Simulation summary

AgZn2PuO6 (space group P1); r2SCAN+U; field gradient Vzz (Ag) 3.21 ×10²¹ V/m²; field gradient's asymmetry (Ag) 0.57
Pd5Pt2In2 (space group C2/m); r2SCAN; field gradient Vzz (In) -4.00 ×10²¹ V/m²; field gradient's asymmetry (In) 0.37; quadrupole coupling size (In) 74.6 MHz; highest NQR line (In) 12.3 MHz
SrMgSn (space group P4/nmm); r2SCAN; field gradient Vzz (Sr) 2.21 ×10²¹ V/m²; field gradient's asymmetry (Sr) 0.00; quadrupole coupling size (Sr) 16.3 MHz; highest NQR line (Sr) 2.71 MHz; field gradient Vzz (Mg) -0.23 ×10²¹ V/m²; field gradient's asymmetry (Mg) 0.00
Sc3CoGe3 (space group C2/m); r2SCAN; field gradient Vzz (Co) 4.40 ×10²¹ V/m²; field gradient's asymmetry (Co) 0.96; quadrupole coupling size (Co) 44.6 MHz; highest NQR line (Co) 8.61 MHz
Ba3SrBr8 (space group I4/mmm); r2SCAN+rVV10; field gradient Vzz (Sr) 0.007 ×10²¹ V/m²; field gradient's asymmetry (Sr) 0.00; quadrupole coupling size (Sr) 0.055 MHz; highest NQR line (Sr) 0.009 MHz; field gradient Vzz (Br) 1.91 ×10²¹ V/m²; field gradient's asymmetry (Br) 0.14
Mg(VO)4(PO4)4 (space group P1); r2SCAN+U; field gradient Vzz (Mg) 1.00 ×10²¹ V/m²; field gradient's asymmetry (Mg) 0.88; quadrupole coupling size (Mg) 4.80 MHz; highest NQR line (Mg) 1.29 MHz
WMo (space group P2_1/m); r2SCAN; field gradient Vzz (W) 2.06 ×10²¹ V/m²; field gradient's asymmetry (W) 0.68; field gradient Vzz (Mo) -0.88 ×10²¹ V/m²; field gradient's asymmetry (Mo) 0.75; quadrupole coupling size (Mo) 0.467 MHz; highest NQR line (Mo) 0.129 MHz
TlAgHg2Cl8 (space group P-1); r2SCAN+rVV10; field gradient Vzz (Tl) 35.6 ×10²¹ V/m²; field gradient's asymmetry (Tl) 0.17; field gradient Vzz (Ag) -4.40 ×10²¹ V/m²; field gradient's asymmetry (Ag) 0.87
Sr2Cu3As4 (space group P-4m2); r2SCAN; field gradient Vzz (Sr) 1.10 ×10²¹ V/m²; field gradient's asymmetry (Sr) 0.46; quadrupole coupling size (Sr) 8.12 MHz; highest NQR line (Sr) 1.33 MHz
CsCa(N3)3·H2O (space group P-1); r2SCAN; field gradient Vzz (Cs) 3.82 ×10²¹ V/m²; field gradient's asymmetry (Cs) 0.54; quadrupole coupling size (Cs) 0.317 MHz; highest NQR line (Cs) 0.066 MHz; field gradient Vzz (Ca) 1.13 ×10²¹ V/m²; field gradient's asymmetry (Ca) 0.65
Ti8IrSi2 (space group C2/m); r2SCAN; field gradient Vzz (Si) 1.47 ×10²¹ V/m²; field gradient's asymmetry (Si) 0.97
YPS (space group Pnma); r2SCAN; field gradient Vzz (Y) -1.86 ×10²¹ V/m²; field gradient's asymmetry (Y) 0.74; field gradient Vzz (P) -11.8 ×10²¹ V/m²; field gradient's asymmetry (P) 0.60; field gradient Vzz (S) 1.87 ×10²¹ V/m²; field gradient's asymmetry (S) 0.00
ScZr3 (space group Pmm2); r2SCAN; field gradient Vzz (Sc) 1.96 ×10²¹ V/m²; field gradient's asymmetry (Sc) 0.72; quadrupole coupling size (Sc) 10.5 MHz; highest NQR line (Sc) 2.12 MHz
Mg5AgIn8 (space group I-4); r2SCAN; field gradient Vzz (Ag) -2.02 ×10²¹ V/m²; field gradient's asymmetry (Ag) 0.00
Sb2O2(SO4) (space group P2_12_12); r2SCAN+rVV10; field gradient Vzz (Sb) -45.8 ×10²¹ V/m²; field gradient's asymmetry (Sb) 0.76; quadrupole coupling size (Sb) 601 MHz; highest NQR line (Sb) 166 MHz; field gradient Vzz (S) -1.22 ×10²¹ V/m²; field gradient's asymmetry (S) 0.72
BaGeF6 (barium hexafluorogermanate) (space group R-3m); r2SCAN; field gradient Vzz (Ba) 2.68 ×10²¹ V/m²; field gradient's asymmetry (Ba) 0.00; quadrupole coupling size (Ba) 15.3 MHz; highest NQR line (Ba) 7.66 MHz; field gradient Vzz (Ge) -1.09 ×10²¹ V/m²; field gradient's asymmetry (Ge) 0.00